Simulation summary

VASP (PBEsol) predicts that the 4H polytype of SiC containing 10^20.4 Al dopant atoms/cm³ after growth at 2200 °C in a 10^−1 bar hydrogen ambient with anion share 1 (remark: hydrogen from H2 or its compound with the anion, whichever gives it the lower chemical potential) has a log10 of the holes per cm³ of 20.40, an acceptor level of 0.160 eV and a supersaturation of -0.298 eV.

HSE (33% exact exchange) defect energies in mass action predicts that ZnTe, doped with 10^18.02 cm⁻³ Cu, grown at 550 °C with anion share 1 has a log10 of the holes per cm³ of 17.59 and a log10 of the compensating charge per cm³ of 12.25.

VASP (PBEsol with hybrid band edges) predicts that sodium-doped SnSe with a dopant concentration of 10^19.8 cm⁻³, grown at 400 °C with anion share 1 and a hydrogen partial pressure of 10^−3 bar has a log10 of the holes per cm³ of 19.80, an acceptor level of 0.00163 eV, a log10 of the compensating charge per cm³ of 15.27 and a supersaturation of 0.00548 eV.

Our DFT code (r2SCAN) predicts that Na-doped SnS (10^18.85 cm⁻³) grown at 300 °C with an anion share of 1 has a log10 of the holes per cm³ of 19.47, a log10 of the solubility per cm³ of 20.09 and a supersaturation of -0.251 eV.